{"compound": "orthorhombic In2AlSb3 (010) surface", "space_group": "Imm2", "system": "slab thickness = 13.5 Å", "method": "DFT-PBEsol", "electron affinity χ [eV]": 3.93}
{"compound": "rhombohedral LaAg2Zn", "space_group": "R-3m", "method": "DFT-HSE06", "electronic density of states near the Fermi level (within about 0.4 eV) [states/eV per atom]": 0.552}
{"compound": "Zr3Co8In", "space_group": "P3m1", "system": "Pd substituting for Co (site 2 of 4), 1 in 24", "method": "N12", "electronic density of states near the Fermi level (within about 0.4 eV) [states/eV per atom]": 1.318, "electron spin polarization in an energy window around E_F [%]": -30.89, "total magnetization of the cell [μB]": 14.07, "largest atomic spin magnetic moment [μB]": 0.812}
{"compound": "tetragonal MnRu5Al10", "space_group": "I4mm", "method": "DFT-r2SCAN", "remark": "doubtful: it includes the strain energy of another functional's geometry", "formation enthalpy [eV atom⁻¹]": -0.67}
{"compound": "monoclinic MgV2O6 (001) surface", "space_group": "C2/c", "system": "slab thickness = 10.8 Å", "method": "DFT-HSE06", "VBM depth below vacuum [eV]": 9.36}
{"compound": "rhombohedral BaHfP2", "space_group": "R-3m", "method": "DFT-HSE06", "electronic density of states near the Fermi level (within about 0.2 eV) [states/eV per atom]": 0.084}
{"compound": "cubic NaRhF6 (001) surface", "space_group": "Fm-3m", "system": "slab thickness = 4.2 Å", "method": "DFT-r2SCAN", "VBM depth below vacuum [eV]": 7.87}
{"compound": "monoclinic Pt2Ni5Ga2", "space_group": "C2/m", "method": "HSE12s", "computed bandgap [eV]": 0.00}
{"compound": "orthorhombic CaMo2O4", "space_group": "Imma", "system": "vanadium-for-molybdenum substitution, 1/8 substitution", "method": "GAM", "remark": "doubtful: it includes the strain energy of another functional's geometry", "substitution energy E_sub [eV]": -1.77}
{"compound": "K3CuC4N4", "space_group": "R3c", "method": "MS0", "computed widest gap in the density of states around E_F [eV]": 4.512, "computed energy gap between occupied and unoccupied states [eV]": 4.512}
{"compound": "tetragonal Mg4IrCu", "space_group": "P4/mmm", "system": "Cu_{Mg} (q = 0) (13-fold site), 24-site supercell, all Δμ = 0 relative to the elemental phases", "method": "DFT-HSE06", "remark": "doubtful: it includes the strain energy of another functional's geometry", "energy of formation [eV]": 0.88}
{"compound": "tetragonal MoCr3Rh4", "space_group": "I4/mmm", "method": "DFT-PBEsol", "remark": "not the ground state", "formation enthalpy [eV atom⁻¹]": -0.08}
{"compound": "AuCuInSn3", "space_group": "P3m1", "system": "Ga substituting for Sn (site 4 of 6), 1 in 18", "method": "optPBE-vdW", "electronic density of states near the Fermi level (within about 0.4 eV) [states/eV per atom]": 0.394}
{"compound": "orthorhombic UPt2Si2", "space_group": "Fmmm", "system": "Nb_{U}, 1/6 substitution", "method": "DFT-PBEsol", "lattice constant a [Å]": 5.518, "b-axis lattice constant [Å]": 5.809, "c-axis length [Å]": 10.20, "⟨d⟩ from the doped site to its 16 NNs [Å]": 3.121, "change in average atomic volume [%]": -0.946}
{"compound": "orthorhombic Sr4SnSiO8", "space_group": "F222", "method": "rigid-ion Morse (force field)", "bulk modulus B [GPa]": 62}
{"compound": "cubic Fr2RbScF6", "space_group": "Fm-3m", "system": "Ti_{Sc}, 1/4 substitution", "method": "DD-r2SCANH", "remark": "doubtful", "computed widest gap in the density of states around E_F [eV]": 6.454}
{"compound": "tetragonal BaIr4Ge6 (001) surface", "space_group": "I-42m", "system": "slab thickness = 9.0 Å", "method": "r2SCAN-L", "electronic density of states near the Fermi level (within about 0.2 eV) [states/eV per atom]": 0.442}
{"compound": "Ru2Al3", "space_group": "I4/mmm", "method": "HSE03", "electronic density of states near the Fermi level (within about 0.4 eV) [states/eV per atom]": 0.212}
{"compound": "spinel Sc2ZnO4", "method": "LDA+U", "computed widest gap in the density of states around E_F [eV]": 3.039, "computed energy gap between occupied and unoccupied states [eV]": 3.039}
{"compound": "tetragonal ordered MgS0.5Te0.5 (110) surface", "space_group": "I-42d", "system": "slab thickness = 10.7 Å", "method": "BLYP", "E_surf [J/m^2]": 0.33}
{"compound": "WPt5Cu4", "space_group": "P4/mmm", "system": "(101) surface, 10.9 Å film", "method": "r2SCAN+SOC", "electronic density of states near the Fermi level (within about 0.2 eV) [states/eV per atom]": 0.707}
{"compound": "orthorhombic UReB4 (010) surface", "space_group": "Cmmm", "system": "slab thickness = 4.6 Å", "method": "rVV10+SOC", "remark": "doubtful: it includes the strain energy of another functional's geometry", "E_surf [J/m^2]": 2.95}
{"compound": "TiCu2", "space_group": "Cmcm", "system": "(100) surface, 15.7 Å film", "method": "r2SCAN+D3(BJ)-ATM", "E_surf [J/m^2]": 2.65}
{"compound": "trigonal IrCo4Ag3 (11-20) surface", "space_group": "P3m1", "system": "slab thickness = 5.3 Å", "method": "DFT-r2SCAN", "⟨d_NN⟩ [Å]": 2.491, "distance between the top and bottom atomic planes of the slab [Å]": 4.570, "minimum distance between any two atoms [Å]": 2.301}
{"compound": "trigonal In2Al2PAs3", "space_group": "P3m1", "system": "As_{In} (q = 0) (site 2 of 2), 32-site supercell, all Δμ = 0 relative to the elemental phases", "method": "AM05", "remark": "doubtful: it includes the strain energy of another functional's geometry", "energy of formation [eV]": 1.37}
{"compound": "tetragonal Cu2MoSe4", "space_group": "I-42m", "system": "nanosheet, 1-layer slab", "method": "optPBE-vdW", "VBM depth below vacuum [eV]": 5.38}
{"compound": "YAg2In", "space_group": "Fm-3m", "system": "(110) surface, 7.3 Å film", "method": "HISS", "remark": "doubtful: it includes the strain energy of another functional's geometry", "E_surf [J/m^2]": 1.12}
{"compound": "orthorhombic Ba5RhAu2", "space_group": "Pbam", "system": "V_{Au} (q = 0), supercell of 32 atoms", "method": "DFT-r2SCAN", "mean outward displacement of first-shell atoms from the defect site [Å]": 0.081, "maximum displacement of a host atom from its unrelaxed position [Å]": 0.128}
{"compound": "triclinic AgCu3In", "space_group": "P-1", "method": "DFT-PBEsol", "θ_D from elastic constants [K]": 262.5}
{"compound": "cubic LaPt4Zn", "space_group": "F-43m", "system": "Ag_{Pt}, 1/16 substitution", "method": "TM", "remark": "doubtful: it includes the strain energy of another functional's geometry", "substitution energy E_sub [eV]": 1.06}
{"compound": "rhombohedral CaGaBSnO6", "space_group": "R3", "method": "DFT-PBEsol", "θ_D from elastic constants [K]": 460.9}
{"compound": "tetragonal Pt2Ag3", "space_group": "I4/mmm", "method": "DFT-PBEsol", "wavenumber of the lowest-lying optical phonon at the Brillouin zone centre (negative if imaginary) [cm^-1]": 54.82}